DFT results

orthorhombic TiRhPdCu (Pmmm), in the unit cell of ZrRhPdCu
functional: HSE06
density of states within about 0.2 eV of the Fermi energy: 0.236 states/eV per atom
⟨vF⟩: 3.769 10⁵ m/s

CoZn3 (I4/mmm)
functional: PBEsol
density of states within about 0.2 eV of the Fermi energy: 0.548 states/eV per atom
⟨vF⟩: 3.757 10⁵ m/s

rhombohedral BaAg2Al (R-3m), in the unit cell of BaCu2Al
functional: PBEsol
density of states within about 0.2 eV of the Fermi energy: 0.501 states/eV per atom
⟨vF⟩: 6.243 10⁵ m/s
directionally averaged bare plasma frequency: 5.491 eV
in-plane Drude plasma frequency: 6.353 eV
c-axis Drude plasma frequency: 3.123 eV
⟨ρλ⟩ (orientational average): 13.40 10⁻¹⁶ Ω m²

AgInSe2 (R-3m), +1.5% uniaxial strain along [1-100]
functional: r²SCAN+rVV10
density of states within about 0.2 eV of the Fermi energy: 0.117 states/eV per atom
strain energy: 0.211 meV/atom
uniaxial normal stress (compression negative): 0.675 GPa

HfNiCuIn (F-43m), -2% biaxial strain in the (001) plane
functional: HSE06
density of states within about 0.2 eV of the Fermi energy: 0.293 states/eV per atom
⟨vF⟩: 5.591 10⁵ m/s
strain energy: 6.792 meV/atom
avg. in-plane stress (+ = tension): -3.424 GPa

tetragonal Pd3Zn (I4/mmm)
functional: OFR2
density of states within about 0.2 eV of the Fermi energy: 0.835 states/eV per atom
⟨vF⟩: 2.679 10⁵ m/s

tetragonal MnZnSi (P4/nmm)
functional: HISS
remark: not the ground state
density of states within about 0.2 eV of the Fermi energy: 0.264 states/eV per atom
spin polarization near EF: -24.45 %
maximum atom-resolved spin moment: 4.150 μB

LaZrCo2Si2 (P-3m1), -2% biaxial strain in the (0001) plane
functional: HSE12s+SOC
density of states within about 0.2 eV of the Fermi energy: 0.434 states/eV per atom
strain energy: 10.28 meV/atom
avg. in-plane stress (+ = tension): -4.611 GPa